crystal	space group	system	method	plasma energy from the DMFT conductivity integrated up to 0.5 eV [eV]
tetragonal PdCa2O4	I4/mmm	-	r2SCAN+DMFT at 600 K with no U on the anions, paramagnetic, from the conductivity under 0.5 eV	2.19
FeCo2B	Pnma	-	r2SCAN+DMFT at 600 K with a fixed double counting, paramagnetic, from the conductivity under 0.5 eV	4.78
cubic Fe2Li	Fd-3m	double counting: fixed, bands: r2scan, kelvin: 600, wavelength: 5000	r2SCAN+DMFT at 600 K with a fixed double counting, paramagnetic, from the conductivity under 0.5 eV	5.05
monoclinic Al5FeMn4	C2/m	double counting: fixed, bands: r2scan, kelvin: 600, wavelength: 5000	r2SCAN+DMFT at 600 K with a fixed double counting, paramagnetic, from the conductivity under 0.5 eV	3.87
hexagonal Mn3Ge	P63/mmc	j: 1.0, double counting: fixed, bands: r2scan, kelvin: 600, wavelength: 5000	r2SCAN+DMFT at 600 K with J = 1 eV and a fixed double counting, paramagnetic, from the conductivity under 0.5 eV	3.42
orthorhombic AlFe3Mn4	Immm	-	r2SCAN+DMFT at 600 K with a fixed double counting, paramagnetic, from the conductivity under 0.5 eV	4.44
rhombohedral Al3Fe14Dy2	R-3m	-	r2SCAN+DMFT at 600 K with a fixed double counting, paramagnetic, from the conductivity under 0.5 eV	4.02
monoclinic Co2La2Ge2N	C2/m	double counting: fixed, bands: r2scan, kelvin: 600, wavelength: 5000	r2SCAN+DMFT at 600 K with no U on the anions and a fixed double counting, paramagnetic, from the conductivity under 0.5 eV	3.60
MAB phase AlMn2B2	Cmmm	double counting: fixed, kelvin: 600, wavelength: 532	r2SCAN+DMFT at 600 K with a fixed double counting, paramagnetic, from the conductivity under 0.5 eV	2.66
Mn2Co3Si	P63/mmc	double counting: fixed, bands: r2scan, kelvin: 600, wavelength: 5000	r2SCAN+DMFT at 600 K with a fixed double counting, paramagnetic, from the conductivity under 0.5 eV	4.47
tetragonal Al3Fe11La6	I4cm	-	r2SCAN+DMFT at 600 K with a fixed double counting, paramagnetic, from the conductivity under 0.5 eV	3.85